Computed values

| Crystal | Space group | Case | Functional | Remark | Result |
|---|---|---|---|---|---|
| trigonal CsBiBeCl₆ | P3 | - | r2SCAN+rVV10 | - | m*_DOS (electrons) 5.4 m₀; effective DOS Nc (T = 300 K) 3.1e+20 per cm³; CB1–CB2 separation 0.32 eV; mh* 4.5 m₀; mdh* 7.2 m₀; valence band effective density of states Nv at 300 K 4.9e+20 per cm³ |
| huangite CaAl₆(SO₄)₄(OH)₁₂ | - | - | r2SCAN+rVV10 | - | bulk modulus divided by modulus of rigidity 1.33; longitudinal speed of sound 7.12 km/s; transverse speed of sound 4.36 km/s; average sound velocity 4.81 km/s; θD 689 K; minimum lattice contribution to the thermal conductivity 2.0 W m-1 K-1 |
| trigonal YScAg₂Sn₂ | P3m1 | - | DFT-r2SCAN | metallic, and in good metals electrons carry most of the heat | bulk modulus divided by modulus of rigidity 1.85; longitudinal speed of sound 4.40 km/s; transverse speed of sound 2.47 km/s; average sound velocity 2.74 km/s; θD 289 K; minimum lattice contribution to the thermal conductivity 0.65 W m-1 K-1 |
| orthorhombic Fe₂Rh | Cmmm | - | DFT-r2SCAN | - | Rh magnetic moment 1.01 μB |
| tetragonal Cu₂BeBr₄ | I-42m | - | r2SCAN shifted to the HSE06 gap | - | long-wavelength index of refraction 1.94; electronic dielectric constant 3.75; real refractive index (589 nm) 1.98; birefringence in the long-wavelength limit 0.010; birefringence at a wavelength of 589 nm 0.012; Abbe number (νd) 28 |
| orthorhombic Li₂MnS₂ | Ibam | - | DFT-r2SCAN | - | mean atoms-in-molecules (AIM) basin volume for Li 3.9 Å³; mean atoms-in-molecules (AIM) basin volume for Mn 13.2 Å³; mean atoms-in-molecules (AIM) basin volume for S 33.1 Å³ |
| Ba2PtSb3 | Fmmm | 121Sb Mössbauer spectrum | r2SCAN+rVV10 | - | average Mössbauer isomer shift (IS) referenced to InSb -0.27 mm/s |
| α-ammonium dinitramide ((NH₄)(N₃O₄)) | - | - | r2SCAN+rVV10 | - | energy separation ΔE to the next valence band 0.00 eV |
| orthorhombic CdSbCl | Ima2 | - | r2SCAN with spin–orbit coupling | - | r²SCAN energy gap with spin-orbit interaction 0.39 eV |
| cubic Mg₆GaO₈ | Fm-3m | - | DFT-r2SCAN | - | Ga 4s partial density of states at the Fermi level per eV per Ga atom 0.00; Ga 4p partial density of states at the Fermi level per eV per Ga atom 0.006; O 2p partial density of states at the Fermi level per eV per O atom 0.49 |
| triclinic Fe₅V₁₄O₃₂ | P1 | - | r2SCAN+U | - | Fe 3d PDOS per atom integrated over occupied states 5.8; EF-referenced center of mass of the occupied Fe 3d partial DOS -5.98 eV; V 3d PDOS per atom integrated over occupied states 3.0; EF-referenced center of mass of the occupied V 3d partial DOS -3.73 eV; O 2p PDOS per atom integrated over occupied states 5.0; EF-referenced center of mass of the occupied O 2p partial DOS -4.81 eV |
| cubic AmPd₂ | Fd-3m | - | DFT-r2SCAN | - | density of states at the Fermi level with spin-orbit coupling 1.48 per eV per atom |
| tetragonal Ni₂Zn₅ | P4/mbm | - | DFT-r2SCAN | metallic, and in good metals electrons carry most of the heat | bulk modulus divided by modulus of rigidity 2.81; longitudinal speed of sound 4.82 km/s; transverse speed of sound 2.37 km/s; average sound velocity 2.66 km/s; θD 336 K; minimum lattice contribution to the thermal conductivity 0.96 W m-1 K-1 |
| CaTiF5 | P21/c | - | r2SCAN+U | - | effective mass of electrons along the crystallographic c axis 5.9 m₀ |
| monoclinic Pd₈Ga₂Se | C2/m | - | DFT-r2SCAN | - | lightness in the CIE L*a*b* color space 77; redness (a*) 0.00; b* coordinate in CIELAB colour space 3; metric chroma C*ab 3 |
| orthorhombic LiRu₂O₄ | Pnma | - | DFT-HSE06 | - | calculated bandgap energy 0.00 eV |